Calculations on the U2Co2Al (100) surface in P4/mbm, No. 127 (10.5 Å film) with GAM (remark: doubtful) yield a net magnetization of 0.72 Bohr magnetons per atom.
With PBEsol+SOC, we obtain for CoFe in Pm-3m, No. 221 a net magnetization of 2.21 Bohr magnetons per atom. In experiments on it, the saturation moment per atom is 2.4 μB (nearly complete atomic order).
Calculations on V2CrB6 in P6/mmm, No. 191 with DFT-PBEsol yield a net magnetization of 0.08 Bohr magnetons per atom.
Calculations on a nanosheet of CuSO4 in P2_1/m, No. 11 (3 layers) with HLE17 (remark: not the ground state) yield a net magnetization of 0.17 Bohr magnetons per atom.
Calculations on Cu2IrBr6 in R-3 with r2SCAN+D3(BJ) yield a net magnetization of 0.11 Bohr magnetons per atom.
Calculations on Fe3Pt2Pd in P4/mmm, No. 123 with DFT-PBEsol yield a net magnetization of 1.62 Bohr magnetons per atom.
Calculations on the NaReF6 (001) surface in Fm-3m, No. 225 (12.6 Å film) with DFT-PBEsol yield a net magnetization of 0.25 Bohr magnetons per atom.
With HSE03, we obtain for LaCr2P2 in I4/mmm, No. 139 a net magnetization of 1.02 Bohr magnetons per atom.
With DFT-r2SCAN, we obtain for the (001) surface of FePd5Cu6 in Immm (17.2 Å film) a net magnetization of 0.34 Bohr magnetons per atom.
With GAM, we obtain for the BaCoO2 (10-10) surface in P3_121, No. 152 (11.5 Å film) a net magnetization of 0.75 Bohr magnetons per atom.
Calculations on Fe3Pt2Ni5 in P2/m, No. 10 with TASK yield a net magnetization of 1.36 Bohr magnetons per atom.
With DFT-PBEsol, we obtain for the Mn3CoSi (001) surface in P2_13, No. 198 (11.9 Å film) (remark: doubtful: the cells may be in different spin or electronic states, so their differences needn't come from the stated change) a net magnetization of 0.45 Bohr magnetons per atom.
Calculations on the Rb2MnI6 (111) surface in Fm-3m, No. 225 (19.2 Å film) with DFT-r2SCAN yield a net magnetization of 0.33 Bohr magnetons per atom.
Calculations on the FeIr2Ni (100) surface in I-4m2, No. 119 (3.6 Å film) with DFT-r2SCAN yield a net magnetization of 1.09 Bohr magnetons per atom.
Calculations on K3CrH6 in Fm-3m with HSE12s yield a net magnetization of 0.30 Bohr magnetons per atom.
With r2SCAN+rVV10, we obtain for the RhCo (110) surface in I4_1/amd, No. 141 (6.4 Å film) a net magnetization of 1.57 Bohr magnetons per atom.
With PBEsol+U, we obtain for HoB12 in Fm-3m, No. 225 a net magnetization of 0.31 Bohr magnetons per atom.
Calculations on the CrPd3Au (001) surface in C2/c, No. 15 (9.0 Å film) with HSEsol (remark: not the ground state) yield a net magnetization of 0.82 Bohr magnetons per atom.
Calculations on a (010) film of FePd5 (about 11 Å thick) with HSE03 yield a net magnetization of 0.90 Bohr magnetons per atom.
Calculations on Fe4P2O11 in P-1, No. 2 with DFT-HSE06 (remark: not the ground state) yield a net magnetization of 1.18 Bohr magnetons per atom.
Calculations on the BaY2NiO5 (100) surface in Immm, No. 71 (5.6 Å film) with DFT-PBEsol (remark: not the ground state; doubtful: two programs disagree under PBEsol) yield a net magnetization of 0.22 Bohr magnetons per atom.
With DFT-PBEsol, we obtain for the (110) surface of L10 CoNi in P4/mmm (10.3 Å film) a net magnetization of 1.22 Bohr magnetons per atom.
Calculations on the (110) surface of inverse Heusler Mn2CoGa in F-43m (8.0 Å film) with DFT-PBEsol (remark: doubtful) yield a net magnetization of 1.10 Bohr magnetons per atom.
With DFT-r2SCAN, we obtain for a (110) thin film of CrTi2Te4 (about 7 Å thick (on the ordered crystal's own axes), with Se for the outermost Te) a net magnetization of 0.86 Bohr magnetons per atom.